DFT results

hexagonal Pd2Si was studied in WC, where its average DOS within approximately ±0.2 eV of the Fermi level equals 0.202 states/eV per atom.

Within optB88-vdW, CaGa2H2 (P-3m1) (on the lattice of BaGa2H2) is found to have an average DOS within approximately ±0.2 eV of the Fermi level of 0.063 states/eV per atom.

Within DFT-LDA, TiHfCN (R3m) (+3.6% uniaxial strain along [1-100]) is found to have an average DOS within approximately ±0.2 eV of the Fermi level of 0.318 states/eV per atom and a mean Fermi speed of 6.174 10⁵ m/s.

Within PBE+D3(BJ), V2PAsS6 (Cm) is found to have an average DOS within approximately ±0.2 eV of the Fermi level of 0.519 states/eV per atom, a degree of spin polarisation around EF of 99.88 % and a maximum spin magnetic moment on a single atom of 1.744 μB.